Q: What does r2SCAN give for ZrGeO$_{4}$ (I4$_{1}$/a)?
A: The optical dielectric constant is 4.53, the lowest Γ-point optical vibrational wavenumber is 169 1/cm and the highest Γ-point phonon frequency including LO–TO splitting is 833 1/cm.

Q: What does r2SCAN give for Mg2Hf3Zr2O12 (P-1)?
A: The optical dielectric constant is 4.22, the lowest Γ-point optical vibrational wavenumber is 108 1/cm and the highest Γ-point phonon frequency including LO–TO splitting is 762 1/cm.

Task: estimate the r2SCAN result for ZnSc3InGa4TiO15 (P21).
Answer: optical dielectric constant 4.41, lowest Γ-point optical vibrational wavenumber 89 1/cm and highest Γ-point phonon frequency including LO–TO splitting 732 1/cm

Task: estimate the HSE06 result for AlGaNd$_{2}$O$_{6}$ (P2$_{1}$/c).
Answer: optical dielectric constant 4.10, lowest Γ-point optical vibrational wavenumber 90 1/cm and highest Γ-point phonon frequency including LO–TO splitting 734 1/cm